RPBE+D3 predicts that a Sn-for-As substitution (site 3 of 3) in ordered AlP0.5As0.5 in Cm, #8 (8.33% Sn) (remark: doubtful: the moment doesn't fit the electron count, so bands are partly filled on this k-mesh) has a net spin moment of the cell of 0.761 μB and a largest spin moment on one atom of 0.106 μB. r2SCAN meta-GGA gives a N-for-S substitution (next to 1 S) in FeMg3S8 in R-3, #148 (12.5% N) (remark: doubtful: the moment doesn't fit the electron count, so bands are partly filled on this k-mesh) a net spin moment of the cell of 2.091 μB and a largest spin moment on one atom of 1.729 μB. DFT (PBE) gives Ga substituting for Si in beta-Si3N4 in P63/m (8.33% Ga) (remark: doubtful: the moment doesn't fit the electron count, so bands are partly filled on this k-mesh) a net spin moment of the cell of 0.739 μB and a largest spin moment on one atom of 0.074 μB. HSE06 hybrid DFT gives Ta substituting for Zr in ZrSiC2 in P63mc (1 in 8) (remark: doubtful) a net spin moment of the cell of 0.000 μB and a largest spin moment on one atom of 0.000 μB. DFT (PBE) gives a neutral Na-on-La antisite in NaLaZr2O6 in Imm2 (40-atom cell) a net spin moment of the cell of 1.951 μB and a largest spin moment on one atom of 0.305 μB. DFT (PBEsol) gives an Al-for-Si substitution in GeSi2O6 in C2, #5 (1 in 8) a net spin moment of the cell of 1 μB and a largest spin moment on one atom of 0.116 μB. PBE+D3(BJ) gives a P-for-O substitution (site 3 of 3) in brownmillerite Sr2In2O5 in Ima2, #46 (10% P) a net spin moment of the cell of 0.999 μB and a largest spin moment on one atom of 0.255 μB. DFT (PBE) predicts that Cd substituting for Al (6-fold site) in YAl3N4 in C2/m (1 in 12) (remark: doubtful) has a net spin moment of the cell of 0.112 μB and a largest spin moment on one atom of 0.017 μB. DFT (PBEsol) gives neutral Cu at an interstitial site in Pb2SnI6 in P-3m1, #164 (36-atom cell) (remark: doubtful: the moment doesn't fit the electron count, so bands are partly filled on this k-mesh) a net spin moment of the cell of 0.567 μB and a largest spin moment on one atom of 0.132 μB. DFT-LDA gives a neutral N vacancy defect (site 6 of 6) in ordered YSc1.5In0.5N3 in Pm, #6 (36-atom cell) (remark: doubtful) a net spin moment of the cell of 0.000 μB and a largest spin moment on one atom of 0.000 μB. DFT-LDA predicts that a neutral Bi vacancy defect in rhombohedral BiFeO3 (30-atom cell) has a net spin moment of the cell of 1 μB and a largest spin moment on one atom of 3.836 μB. DFT-LDA predicts that Si6CN7 in Pm, #6 (close pair) (remark: doubtful: the moment doesn't fit the electron count, so bands are partly filled on this k-mesh) has a net spin moment of the cell of 1.508 μB and a largest spin moment on one atom of 0.351 μB. r²SCAN+rVV10 gives Pb substituting for In in ScInN2 in R-3m (under -2% of biaxial strain in the (0001) plane ({111} on the underlying cubic axes), 1 in 7) a net spin moment of the cell of 0.968 μB and a largest spin moment on one atom of 0.199 μB. r2SCAN meta-GGA gives a Se-for-Cl substitution in TlCl in Cmcm, #63 (1 in 12) a net spin moment of the cell of 0.998 μB and a largest spin moment on one atom of 0.359 μB. TPSS predicts that a Si-for-P substitution (site 1 of 2) in AgMnPO4 in P-1, #2 (1 in 4) has a net spin moment of the cell of 19 μB and a largest spin moment on one atom of 4.427 μB. DFT-LDA gives a neutral Zn vacancy defect in kesterite Cu2ZnSnS4 (32-atom cell) (remark: doubtful: the moment doesn't fit the electron count, so bands are partly filled on this k-mesh) a net spin moment of the cell of 0.545 μB and a largest spin moment on one atom of 0.041 μB. LAK gives a N-for-O substitution (site 1 of 2) in ordered In0.5Ga0.5AlO3 in R3, #146 (16.7% N) a net spin moment of the cell of 1 μB and a largest spin moment on one atom of 0.576 μB. AM05 gives a B-for-C substitution (site 1 of 7) in 21R-SiC (14.3% B) (remark: doubtful) a net spin moment of the cell of 0.083 μB and a largest spin moment on one atom of 0.030 μB. DFT (PBEsol) predicts that a neutral H interstitial in Si6GeC5 in P31m (36-atom cell) (remark: doubtful: the moment doesn't fit the electron count, so bands are partly filled on this k-mesh) has a net spin moment of the cell of 0.786 μB and a largest spin moment on one atom of 0.099 μB. DFT-LDA predicts that a Ti-for-Sb substitution (site 2 of 2) in GeBi2Sb2Se7 in P3m1, #156 (1 in 6) (remark: doubtful: the moment doesn't fit the electron count, so bands are partly filled on this k-mesh) has a net spin moment of the cell of 0.790 μB and a largest spin moment on one atom of 0.778 μB. r2SCAN meta-GGA gives a vanadium-for-Hf substitution in Li6Hf2O7 in C2/c, #15 (1 in 4) a net spin moment of the cell of 1 μB and a largest spin moment on one atom of 0.971 μB. DFT (PBEsol) gives a C-for-N substitution (next to 1 Ge) in MgGeN2 in P3m1, #156 (under +1.6% of biaxial strain in the (0001) plane (on the ordered crystal's own axes), 1 in 18) a net spin moment of the cell of 1.074 μB and a largest spin moment on one atom of 0.357 μB. PBE+D4 predicts that a C-for-N substitution (next to 1 Si) in ZnSiN2 in R3m, #160 (under -1.2% of biaxial strain in the (0001) plane (on the ordered crystal's own axes), 7.14% C) has a net spin moment of the cell of 0.995 μB and a largest spin moment on one atom of 0.381 μB. r²SCAN0 gives a neutral N vacancy defect (next to 4 In) in ordered In0.5Al0.5N in P3m1, #156 (32-atom cell) (remark: doubtful) a net spin moment of the cell of 0.500 μB and a largest spin moment on one atom of 0.067 μB. BLYP predicts that a neutral N vacancy defect (next to 3 Al and 1 Ga) in ordered Ga0.5Al0.5N in R3m, #160 (28-atom cell) has a net spin moment of the cell of 0.983 μB and a largest spin moment on one atom of 0.181 μB. DFT (PBEsol) gives an In-for-Ti substitution in ordered Hf0.5Ti0.5O2 in Pmc21, #26 (1 in 4) a net spin moment of the cell of 0.999 μB and a largest spin moment on one atom of 0.276 μB. DFT (PBE) predicts that a F-for-O substitution (next to 3 Mn) in Mn3BiO8 in R-3m, #166 (1 in 16) (remark: doubtful: the moment doesn't fit the electron count, so bands are partly filled on this k-mesh) has a net spin moment of the cell of 16.84 μB and a largest spin moment on one atom of 2.705 μB. revPBE predicts that a neutral S vacancy defect (6-fold site) in CuCrS2 in R3m, #160 (28-atom cell) has a net spin moment of the cell of 21 μB and a largest spin moment on one atom of 2.976 μB. r2SCAN meta-GGA predicts that a B-for-C substitution (site 6 of 6) in SnSi5C6 in P3m1, #156 (1 in 24) (remark: doubtful) has a net spin moment of the cell of 0.250 μB and a largest spin moment on one atom of 0.039 μB. DFT (PBE) gives a Ga-for-Hf substitution in MgHfN2 in I-42d, #122 (1 in 8) a net spin moment of the cell of 0.998 μB and a largest spin moment on one atom of 0.119 μB. DFT (PBE) predicts that a C-for-N substitution (site 2 of 8) in ordered Ga0.875Al0.125N in Cm, #8 (12.5% C) (remark: doubtful) has a net spin moment of the cell of 0.137 μB and a largest spin moment on one atom of 0.036 μB. rVV10 gives Hg substituting for In (4-fold site) in Zn3In2Te6 in P3m1 (1 in 6) (remark: doubtful: the moment doesn't fit the electron count, so bands are partly filled on this k-mesh) a net spin moment of the cell of 0.554 μB and a largest spin moment on one atom of 0.045 μB.